crystal & system & method & remark & result \\
\hline
reaction Ru(cymene)(tmm)(g) + 2 (CH3)3CNH2(g) → Ru(s) + 10 C2H4(g) + 2 HCN(g) & cymene: p-cymene, tmm: trimethylenemethane & optB88-vdW//rev-vdW-DF2 & this method missed its lab check, putting depositions too far uphill & electronic reaction energy 9.83 eV; reaction free energy with each gas at 1 bar (200 °C) 1.78 eV; reaction free energy with each gas at 1 bar (300 °C) 0.30 eV; reaction free energy with each gas at 1 bar (400 °C) -1.17 eV \\
aqueous oxidation of the Si-H bond of Si(SiH3)(PH2)(OH)-H (a cluster model of silicon with phosphorus) by H2O2 & stepwise oxidation mechanism, 3 additional explicit waters, etchant concentration 1 mol/L & DLPNO-CCSD(T)/CBS//B3LYP-D4 plus ωB97M-V/SMD solvation & this method missed its lab check & Gibbs energy of the reactant complex relative to the separated reactants (25 °C) 27.9 kJ/mol; Gibbs energy of the intermediate relative to the separated reactants (adduct, 25 °C) 86.9 kJ/mol; Gibbs energy of the second transition state relative to the separated reactants (H-O forms, Si-H breaks, O-O breaks and H transfer, 25 °C) 119.3 kJ/mol; Gibbs energy of the product complex relative to the separated reactants (25 °C) -432.3 kJ/mol \\
Si(100)-(2×1):Br with one Br on each dimer atom & etch step Br2(g) → Br (held as an anion, near the surface but with no covalent bond to it) + Br (on its neighbour Si and the site's own Si), with the surface's Si-Si (the named bond) parted (the first reaction of Br2 near the Si-Si back bond of (*Si)2SiBr2; once the site has reacted with 1 Br2), in-plane supercell area: 1.18 nm2 & r2SCAN+rVV10 & includes the strain of a crowded layer; one ligand starts as a bridge to another atom & zero-point correction to the activation barrier (from the adsorbed state) -0.02 eV; zero-point correction to the transition-state energy (relative to the separated reactants) -0.01 eV; zero-point correction to the adsorption energy before reaction 0.01 eV; zero-point correction to the reaction energy (from the separated reactants to the product) 0.02 eV \\
gas-phase dissociative ionization e⁻ + RuMeF → RuMe + F⁺ + 2 e⁻ & - & CCSD(T)//ωB97X-D3(BJ) & not checked against measurements & thermochemical threshold energy at 0 K 22.01 eV \\